Simulation summary

We ran HSE06 hybrid DFT on Ag incorporated on the Mn sublattice in NaCl-type manganese mononitride (substitution level 1/16) (remark: not the ground state) and found that its DOS within ~0.4 eV of E_F is 0.199 states/eV per atom, its spin polarisation near the Fermi level is 98.78 %, its total magnetization of the cell is 58 μB and its maximum site-projected spin moment is 3.876 μB.
When CsRb3Cd2Sn2Te8 [P222] is calculated with DFT-LDA (remark: doubtful: it includes the strain energy of another functional's geometry), the formation enthalpy is -0.6 eV/atom.